Computed values

MnAlCl6 in C2 by r2SCAN+rVV10 → volumetric mass density 2.71 g/cm^3, formation energy with respect to competing phases 14 meV atom⁻¹, cohesive energy 3.51 eV atom⁻¹
CdSiAsP in I212121 by r²SCAN → volume per atom 22.5 A^3/atom
LuFeC2 in Amm2 by r²SCAN → E_form -0.26 eV atom⁻¹
Cu3GaTe4 in Pmn21 by r2SCAN+rVV10 → compression modulus 61 GPa